Calculated properties

Q: What does MACE-MPA-0 (machine-learned potential) give for In4GaP5 (I-4, #82) (remark: without LO-TO splitting)?
A: The highest optical phonon frequency at Γ is 326 1/cm.

Q: What does r²SCAN give for W5Ta4 (C2/m, #12) (constrained to the W5Mo4 lattice) (remark: without LO-TO splitting)?
A: The highest optical phonon frequency at Γ is 227 1/cm.